First-principles data

Compound & Theory & Minimum atom–atom distance between film and substrate [Å] & Dipole potential step across the interface [eV] \\
\hline
Pm-3m ScAl3(111) on R-3m YOF(0001) & r2SCAN+rVV10 & 2.16 & 1.11 \\